| Formula | Symmetry | Case | Method | Remark | Result | experimental value |
|---|---|---|---|---|---|---|
| B3GaN3P | P3m1 | - | PBE+D3(BJ) | - | direction-averaged hole mass m_h (harmonic mean) 0.562 m_0 | - |
| BrTl | - | two-dimensional (2D) nanosheet | GGA-PBEsol | - | lowest q = 0 optical phonon frequency ν_opt (minus sign if imaginary) 22.68 cm⁻¹ | - |
| CN4Si2 | P21/m | uniaxial [010] strain of +1% | GFN1-xTB (tight binding) | - | lowest q = 0 optical phonon frequency ν_opt (minus sign if imaginary) 169.3 cm⁻¹ | - |
| GaLuO3 | P63/mmc | - | HSE06@PBE | - | calculated bandgap 4.4 eV | - |
| Ba2O6TiZr | P4/mmm | uniaxial [110] strain of +0.8% | GGA-PBEsol | - | atomic volume 14 Å3/atom | - |
| BrOV | - | two-dimensional (2D) nanosheet | HSE | - | maximum local spin moment 1.518 μB | - |
| O6SnSr2Ti | Fm-3m | - | GGA-PBEsol | - | formation energy per atom -2.8 eV/atom | - |
| Al4AsGa4P7 | P3m1 | uniaxial [0001] strain of -1% | GGA-PBEsol | - | atomic volume 20 Å3/atom | - |
| O2Sn | R32 | - | GGA-PBE | - | ρ_calc 3.105 g cm⁻³; average nearest-neighbour interatomic distance 1.960 Å; cell parameter a 9.490 Å; c lattice constant 9.300 Å; average of the 4 shortest interatomic distances from the Sn site 1.963 Å | O2Sn (cassiterite, P42/mnm): density = 6.99 g/cm³ (pure material) |
| triclinic Al11Mn4 | - | under biaxial strain of +3.6% in the (100) plane, other dimensions fixed | LDA | doubtful | maximum local spin moment 2.301 μB | - |
| Au4Br3N3 | C2 | - | PET-MAD-S 1.6 (machine-learned potential) | - | formation energy per atom 0.8 eV/atom | - |
| MgZnSe2 | P63mc | - | GGA-PBEsol | - | electron band mass 0.12 m_0 | - |